Q: What does optB88-vdW give for Sn6InCu (R-3, #148)?
A: The electronic density of states near the Fermi level (within about 0.2 eV) is 0.491 states/eV per atom.

Task: estimate the DFT (PBEsol) result for ZrScP2 (R-3m, #166) (+2.4% uniaxial strain along [0001], other dimensions held).
Answer: electronic density of states near the Fermi level (within about 0.2 eV) 0.391 states/eV per atom, mean Fermi speed 6.099 10⁵ m/s, strain energy E_s 5.809 meV/atom and σ (uniaxial, tension positive) 4.383 GPa

Task: estimate the revTPSS result for InMnNb2 (P4/mmm, #123) (-1.5% biaxial strain in the (001) plane).
Answer: electronic density of states near the Fermi level (within about 0.2 eV) 0.734 states/eV per atom and mean Fermi speed 3.622 10⁵ m/s

Q: What does HSE12s+SOC give for LuAsSb (P4/nmm, #129) (remark: doubtful)?
A: The electronic density of states near the Fermi level (within about 0.2 eV) is 0.549 states/eV per atom.